HfO2 (amorphous, 6.7 surface F per nm²), surface Hf atom (bonded to 7 O, and to F of the adsorbate; 4.5 Å below the adsorbate-free surface's top heavy atom) beside reacted ClF3 (split into ClF2 (on Hf) and F (on Hf)), coverage 0.84 per nm² by r2SCAN on r2SCAN+rVV10 geometries (remark: one small patch, and a learned potential made the glass; the surface is metastable, as it has a lower form; other products may be lower) → Bader charge of Hf (ground state) 2.64 e, Bader charge of Hf (with the core hole, counting its charge) 2.79 e